Calculated properties

alpha-Zr2N2S, -2.4% biaxial strain in the (11-20) plane / PET-OMat-S+D3(BJ) (machine-learned potential) / frequency of the lowest Γ-point optical mode (negative values denote imaginary frequencies) 161.1 cm-1
Li2TeO4 (Cmcm) / PBEsol / frequency of the lowest Γ-point optical mode (negative values denote imaginary frequencies) 37.38 cm-1 / ε∞ (isotropic average) 3.454 / directionally averaged long-wavelength refractive index 1.859
NiCu2 (I4/mmm, tetragonal), -0.8% biaxial strain in the (001) plane / MEAM (force field) / frequency of the lowest Γ-point optical mode (negative values denote imaginary frequencies) 137.9 cm-1
CoPt3Si4 (Pm, monoclinic) / PET-OMat-S (machine-learned potential) / frequency of the lowest Γ-point optical mode (negative values denote imaginary frequencies) 50.88 cm-1
Sc2BN3 (P3m1, trigonal) / PET-OMat-S (machine-learned potential) / frequency of the lowest Γ-point optical mode (negative values denote imaginary frequencies) -307.8 cm-1
ordered InSb0.75P0.25 (P-43m, cubic), +1.5% uniaxial strain along [110] / LDA / frequency of the lowest Γ-point optical mode (negative values denote imaginary frequencies) 41.42 cm-1
InAl3P2As2 (Pm) / PBE / frequency of the lowest Γ-point optical mode (negative values denote imaginary frequencies) 50.51 cm-1
Sr2TiReO6 (Fm-3m, cubic) / MACE-MPA-0 (machine-learned potential) / frequency of the lowest Γ-point optical mode (negative values denote imaginary frequencies) -73.80 cm-1
LuTaO4 (P21, monoclinic) / PBEsol / frequency of the lowest Γ-point optical mode (negative values denote imaginary frequencies) 113.5 cm-1
La2Rh2Li (P4/mbm, tetragonal) / PBEsol / frequency of the lowest Γ-point optical mode (negative values denote imaginary frequencies) 31.21 cm-1
MgSiAs2 (R-3m, rhombohedral), +1% biaxial strain in the (0001) plane / PBEsol / frequency of the lowest Γ-point optical mode (negative values denote imaginary frequencies) 116.7 cm-1
YScN2 (P4/mmm, tetragonal), -3% uniaxial strain along [100] / PBE / frequency of the lowest Γ-point optical mode (negative values denote imaginary frequencies) -189.2 cm-1
Hg3S2Te (P3m1, trigonal) / PET-OMAD-S (machine-learned potential) / frequency of the lowest Γ-point optical mode (negative values denote imaginary frequencies) 16.28 cm-1
W3TaFe8 (P3m1, trigonal) / EAM (force field) / frequency of the lowest Γ-point optical mode (negative values denote imaginary frequencies) 88.82 cm-1
BaSrTi2O6 (Imm2) / PBEsol / frequency of the lowest Γ-point optical mode (negative values denote imaginary frequencies) -43.08 cm-1 / ε∞ (isotropic average) 6.226 / directionally averaged long-wavelength refractive index 2.495; vs experimental value: Ba0.5Sr0.5TiO3 (alloy, Pm-3m): electronic permittivity 5.48 (298 K, square of refractive index, film deposited at 50% OMR, refractive index squared); Ba0.5Sr0.5TiO3 (alloy, cubic perovskite, Pm-3m): refractive index 2.19 (at 850 nm, 298 K, average over 800-900 nm, polycrystalline PLD film on quartz, transmittance)
WMo2Si6 (C222), +2% uniaxial strain along [100] / r2SCAN / frequency of the lowest Γ-point optical mode (negative values denote imaginary frequencies) 175.4 cm-1